ML GaS atop polar ML α-In2Se3, √3×√3 polar layer rotated 30° and strained to the 2×2 GaS lattice, octahedrally coordinated side toward the overlayer, polarization away from it by HSE06 on r²SCAN+rVV10 geometries (remark: not checked against measurements) => valence band maximum relative to the vacuum above (at 0.62 of the way from Γ to M in the supercell's folded zone) -6.685 eV, layer-resolved VBM weight (layer 1, numbered bottom to top) 18 %, layer-resolved VBM weight (layer 2, numbered bottom to top) 82 %, conduction band edge Ec at the supercell Γ point with respect to the vacuum above the slab -5.519 eV, CBM weight on layer 1 from the bottom 97 %, CBM weight on layer 2 from the bottom 3 %
5-layer stack of WS2 in AbA BcB CbC BaB AbA stacking, stacking listed bottom to top, anions in uppercase by optB86b-vdW (remark: not checked against measurements) => valence-band maximum (VBM) vs. vacuum above the slab -5.371 eV, conduction band minimum relative to the top vacuum level -4.278 eV